Simulation summary

anatase (TiO2), F-Al pair (F_O–Al_Ti), +1 charge state, S = 1/2, symmetry close to C1 | HSE (remark: a lower, rearranged state exists) | sum of Al atomic spin populations -0.01 electrons | sum of F atomic spin populations 0.01 electrons | sum of O atomic spin populations 1.04 electrons | sum of Ti atomic spin populations -0.04 electrons
wurtzite AlN (P63mc), B on Al's site next to B on Al's site, charge -1, spin 1/2, about C1 symmetry | DD-PBE0 on HSE06 geometries (remark: this charge is never the stable one) | sum of Al atomic spin populations 0.28 electrons | sum of B atomic spin populations 0.47 electrons | sum of N atomic spin populations 0.25 electrons
α-Al2O3 (R-3c), La on Al's site next to Y on Al's site, charge +2, spin 1, about C1 symmetry | PBEsol on HSE06 geometries | sum of Al atomic spin populations -0.01 electrons | sum of La atomic spin populations 0.06 electrons | sum of O atomic spin populations 1.95 electrons | sum of Y atomic spin populations 0.00 electrons
ordered Hf0.5Zr0.5O2 (#7), F-Al pair (F_O–Al_Zr), polar orthorhombic phase, alternating Hf/Zr (001) layers, charge state +1, S = 1/2, O site coordinated by 2 Hf and 1 Zr (average distance 2.11 Å), approximately C1 symmetry | PBEsol on HSE06 geometries (remark: a lower, rearranged state exists) | sum of Al atomic spin populations -0.01 electrons | sum of F atomic spin populations 0.00 electrons | sum of Hf atomic spin populations -0.01 electrons | sum of O atomic spin populations 1.02 electrons | sum of Zr atomic spin populations 0.00 electrons